{"formula": "pyrite-type MgTe2", "xc": "PBEsol", "direction-averaged hole mass m_h (harmonic mean) [mₑ]": 0.596}
{"formula": "CaIn2Si2O8", "sg": "P-3c1", "xc": "vdW-DF-cx", "remark": "doubtful", "direction-averaged hole mass m_h (harmonic mean) [mₑ]": 3.334}
{"formula": "GeF2", "sg": "Pnma", "case": "+0.75% biaxial strain in the (001) plane", "xc": "LDA", "remark": "doubtful", "direction-averaged hole mass m_h (harmonic mean) [mₑ]": 6.189}
{"formula": "ordered In0.5Ga0.25Al0.25N", "sg": "P3m1", "xc": "LDA", "direction-averaged hole mass m_h (harmonic mean) [mₑ]": 0.291}
{"formula": "Li4TeSeO8", "sg": "Amm2", "case": "-3% biaxial strain in the (001) plane", "xc": "SCAN", "remark": "doubtful", "direction-averaged hole mass m_h (harmonic mean) [mₑ]": 2.122}
{"formula": "ZrC", "sg": "P63mc", "xc": "PBEsol", "direction-averaged hole mass m_h (harmonic mean) [mₑ]": 1.018}
{"formula": "LuGa2AlSe6", "sg": "R3", "xc": "MS2", "direction-averaged hole mass m_h (harmonic mean) [mₑ]": 0.766}
{"formula": "ordered PbHgS0.5Se1.5", "sg": "Pm", "xc": "PBE+SOC", "remark": "doubtful", "direction-averaged hole mass m_h (harmonic mean) [mₑ]": 0.565}
{"formula": "Sr2InTaO6", "sg": "Fm-3m", "xc": "PBEsol", "remark": "doubtful", "direction-averaged hole mass m_h (harmonic mean) [mₑ]": 1.257}
{"formula": "wurtzite AlN", "sg": "P6_3mc", "case": "-1.6% uniaxial strain parallel to [0001]", "xc": "LDA", "direction-averaged hole mass m_h (harmonic mean) [mₑ]": 0.695, "strain energy E_s [meV/atom]": 2.718, "axial stress under uniaxial loading (tensile positive) [GPa]": -4.926}
{"formula": "ordered Sc0.6In0.4N", "sg": "R-3m", "case": "+2% uniaxial strain parallel to [0001]", "xc": "PBEsol", "direction-averaged hole mass m_h (harmonic mean) [mₑ]": 0.403, "strain energy E_s [meV/atom]": 4.909, "axial stress under uniaxial loading (tensile positive) [GPa]": 6.941}
{"formula": "Sc3TaO7", "sg": "C222_1", "case": "biaxial ε_∥ = +0.8%, (010) plane", "xc": "mBJ", "remark": "doubtful", "direction-averaged hole mass m_h (harmonic mean) [mₑ]": 2.027}